Simulation summary

compound, symmetry, system, functional, result
rhombohedral SnW₄Ta₄Ti, #160, -, r2SCAN, formation energy -0.08 eV per atom
Ca2Ti3O8, R-3m, (20-25) surface, r2SCAN, specific surface energy 0.98 J/m2
purple plague (AuAl2), Fm-3m, (331) surface, r2SCAN, specific surface energy 1.31 J/m2
cubic InCa₂Li, #225, -, r2SCAN, density ρ 2.92 g/cm3; formation energy ΔEcp relative to the most competing phases -17 meV atom⁻¹; E_coh 2.42 eV per atom; D(EF) 0.55 per eV per atom